Simulation summary

Al2AsP [P3m1, trigonal], (11-20) facet, thickness t = 11.9 Å / LDA / ionization potential 5.6 eV
CsO3Cl [Pmn2_1, orthorhombic], (100) facet, thickness t = 6.6 Å / PBEsol / ionization potential 6.3 eV
GaAl2Sb3 [Imm2], (010) surface, 19.6 Å film / PBEsol / ionization potential 4.7 eV
AlBN2 [P3m1, trigonal], (11-20) facet, thickness t = 8.6 Å / HSE06 / ionization potential 5.8 eV
greenockite (cadmium sulfide), (11-20) facet, thickness t = 10.3 Å / PBEsol / ionization potential 6.1 eV; vs observed: CdS (P63mc): ionisation energy = 7.21 eV
Hf3S5Se [Cm], sheet, 2 layers / r2SCAN+D3(BJ) / ionization potential 6.4 eV
In2GaPAs2 [P3m1], (11-20) surface, 4.2 Å film / PBE / ionization potential 5.3 eV
MoSTe, atomically thin sheet / r2SCAN+D3(BJ) (remark: doubtful) / ionization potential 6.1 eV